Computed values

DFT (r2SCAN) predicts that tantalum in aluminum at 400 K has a volume misfit of the solute atom of 1.89 Å³.
DFT (r2SCAN) predicts that vanadium in aluminum at 400 K has a volume misfit of the solute atom of -3.06 Å³.
DFT (r2SCAN) predicts that W in Al at 600 K has a volume misfit of the solute atom of -2.80 Å³.
DFT (r2SCAN) predicts that yttrium in aluminum at 600 K has a volume misfit of the solute atom of 18.1 Å³.